DFT results

With HSE06 with spin–orbit coupling, we obtain for Sr2CaAsN in Imma an intrinsic Seebeck coefficient along the a axis at 600 K of -228 μV K⁻¹, an intrinsic Seebeck coefficient along the a axis at 900 K of -210 μV K⁻¹, a Seebeck tensor component Sbb at 600 K without doping of -108 μV K⁻¹, a Seebeck tensor component Sbb at 900 K without doping of -106 μV K⁻¹, an intrinsic c-axis thermopower at 600 K of -557 μV K⁻¹ and an intrinsic c-axis thermopower at 900 K of -350 μV K⁻¹.
With r²SCAN with spin–orbit coupling, we obtain for W3MoTe2Se6 in P-6m2 (remark: The undoped crystal's own electrons and holes change the coefficient by 10 μV/K or more up to 10¹⁸ per cm³ at 600 K and up to 10¹⁹ at 900 K, and the second set's often at heavier doping and lower temperature too. Those values, of which some even have their sign reversed, hang on the gap, and on giving electrons and holes the same relaxation time. r2SCAN usually makes a gap too narrow. HSE06 gives these bands a gap of 1.08 eV) an intrinsic c-axis thermopower at 600 K of -845 μV K⁻¹ and an intrinsic c-axis thermopower at 900 K of -652 μV K⁻¹.